{"compound": "fluorite-type Al2Cu", "space_group": "Fm-3m", "method": "PBEsol", "lowest optical phonon at the zone centre (negative if imaginary) [cm⁻¹]": 264.8}
{"compound": "Cd3GaN", "space_group": "No. 221", "method": "PET-OMat-S (machine-learned potential)", "lowest optical phonon at the zone centre (negative if imaginary) [cm⁻¹]": -27.03}
{"compound": "YPbPS", "space_group": "No. 123", "system": "-4.5% biaxial strain in the (001) plane, other dimensions held", "method": "MACE-MPA-0 (machine-learned potential)", "lowest optical phonon at the zone centre (negative if imaginary) [cm⁻¹]": 51.71}
{"compound": "AgHgBiS3", "space_group": "No. 9", "method": "PET-OMAD-S (machine-learned potential)", "lowest optical phonon at the zone centre (negative if imaginary) [cm⁻¹]": 33.42}
{"compound": "epsilon-Ti2N", "space_group": "No. 136", "system": "+3% uniaxial strain along [100]", "method": "MACE-MPA-0 (machine-learned potential)", "lowest optical phonon at the zone centre (negative if imaginary) [cm⁻¹]": 89.62}
{"compound": "HfZrS2Se2", "space_group": "No. 164", "method": "LDA", "lowest optical phonon at the zone centre (negative if imaginary) [cm⁻¹]": 32.54}
{"compound": "Cd2SSe", "space_group": "No. 156", "method": "PBEsol", "lowest optical phonon at the zone centre (negative if imaginary) [cm⁻¹]": 36.95}
{"compound": "rhombohedral BaTiO3", "method": "PBE", "lowest optical phonon at the zone centre (negative if imaginary) [cm⁻¹]": 157.3, "mean electronic relative permittivity": 5.515, "long-wavelength refractive index (mean over directions)": 2.348, "birefringence (extraordinary less ordinary index)": -0.146, "measured": "BaTiO3 (P4mm): electronic permittivity = 5.4, refractive index = 2.4 (average); BaTiO3 (tetragonal, P4mm): size of the birefringence = 0.072 (single crystal, at 546.1 nm)"}
{"compound": "Mg3As2", "space_group": "No. 164", "system": "on the lattice of Mg3Sb2", "method": "PBEsol", "lowest optical phonon at the zone centre (negative if imaginary) [cm⁻¹]": -51.74}
{"compound": "NaPF6", "space_group": "No. 225", "method": "PBEsol", "remark": "doubtful", "lowest optical phonon at the zone centre (negative if imaginary) [cm⁻¹]": -31.78}
{"compound": "MgAgAs-type LuNiSb", "system": "+1.2% biaxial strain in the (111) plane", "method": "MACE-MPA-0 (machine-learned potential)", "lowest optical phonon at the zone centre (negative if imaginary) [cm⁻¹]": 150.2}
{"compound": "BaLiAgGeSe4", "space_group": "No. 82", "system": "+3% uniaxial strain along [001], other dimensions held", "method": "PBEsol", "lowest optical phonon at the zone centre (negative if imaginary) [cm⁻¹]": 37.92}
{"compound": "Ga2TeSe", "system": "ultrathin sheet, +3% biaxial strain in its plane", "method": "r2SCAN", "lowest optical phonon at the zone centre (negative if imaginary) [cm⁻¹]": 51.48}
{"compound": "B3BiAsSb", "space_group": "No. 156", "method": "PET-OMat-S (machine-learned potential)", "lowest optical phonon at the zone centre (negative if imaginary) [cm⁻¹]": 68.80}
{"compound": "1T-SnSe2", "space_group": "No. 164", "system": "-2.25% uniaxial strain along [0001], other dimensions held", "method": "PBE+D3(BJ)", "lowest optical phonon at the zone centre (negative if imaginary) [cm⁻¹]": 128.9}
{"compound": "HfSnS4", "space_group": "No. 164", "system": "+1.6% biaxial strain in the (0001) plane", "method": "PBE+D3(BJ)", "lowest optical phonon at the zone centre (negative if imaginary) [cm⁻¹]": 25.33}
{"compound": "TlAlPAs", "space_group": "No. 156", "method": "LDA", "lowest optical phonon at the zone centre (negative if imaginary) [cm⁻¹]": 49.91}
{"compound": "W3MoO12", "space_group": "P4", "method": "SevenNet-l3i5 (machine-learned potential)", "lowest optical phonon at the zone centre (negative if imaginary) [cm⁻¹]": -95.69}
{"compound": "TiPtAl2", "space_group": "No. 225", "method": "PBEsol", "lowest optical phonon at the zone centre (negative if imaginary) [cm⁻¹]": 143.4}
{"compound": "PbHfO2S", "space_group": "No. 123", "system": "at 9 GPa", "method": "PBEsol", "lowest optical phonon at the zone centre (negative if imaginary) [cm⁻¹]": -101.7}
{"compound": "RbLaGe2O6", "space_group": "No. 123", "method": "MACE-MPA-0 (machine-learned potential)", "lowest optical phonon at the zone centre (negative if imaginary) [cm⁻¹]": 110.7}
{"compound": "rutile MgF2", "space_group": "No. 136", "system": "-3.6% biaxial strain in the (001) plane", "method": "r2SCAN+D3(BJ)", "lowest optical phonon at the zone centre (negative if imaginary) [cm⁻¹]": 18.02, "mean electronic relative permittivity": 1.972, "long-wavelength refractive index (mean over directions)": 1.404, "birefringence (extraordinary less ordinary index)": 0.021, "measured": "unstrained MgF2 (P42/mnm): refractive index = 1.378 (at 1000 nm, Kodak Irtran 1), size of the birefringence = 0.012 (single crystal, at 589.3 nm); unstrained MgF2 (rutile, P42/mnm): electronic permittivity = 1.91"}
{"compound": "NaInSe2", "space_group": "No. 166", "method": "PBEsol", "lowest optical phonon at the zone centre (negative if imaginary) [cm⁻¹]": 93.54}
{"compound": "TaS2", "system": "ultrathin sheet, -1.2% biaxial strain in its plane", "method": "PBEsol", "lowest optical phonon at the zone centre (negative if imaginary) [cm⁻¹]": 231.3}